Simulation summary

At the DFT-HSE06 level, a N interstitial (N_i) in monoclinic HfO2 (charge-state-specific ground-state geometry) (remark: not checked against measurements) shows a relaxation volume (charge +3, Fermi level at the valence band top) of 8.3 Å³, a relaxation volume (charge +3, Fermi level at the conduction band bottom) of 8.5 Å³, a slope of the formation energy with tensile biaxial strain in the (001) plane (charge +3, Fermi level at the valence band top) of -111 meV/% and a slope of the formation energy with tensile strain under uniaxial stress along [100] (charge +3, Fermi level at the valence band top) of 29 meV/%.

According to DD-r2SCAN, a Ti interstitial (Ti_i) in 4H-SiC (charge-state-specific ground-state geometry) (remark: the spin is unsure; not checked against measurements) has a relaxation volume (charge 0) of 12.8 Å³, a slope of the formation energy with tensile biaxial strain in the (001) plane (charge 0) of -482 meV/%, a slope of the formation energy with tensile strain under uniaxial stress along [100] (charge 0, minimum over orientations) of -248 meV/% and a slope of the formation energy with tensile strain under uniaxial stress along [100] (charge 0, maximum over orientations) of -165 meV/%.